HSE06 predicts that BaGdCl₅ (space group C2/c) has a theoretical widest gap near the Fermi level of 5.239 eV, a theoretical gap between filled and empty levels of 5.239 eV and a largest spin moment on one atom of 7.003 μB.

HSE06 gives a (110) slab of Ag₃Cu₇ (space group P4mm) (7.7 Å film) a work function of 4.24 eV.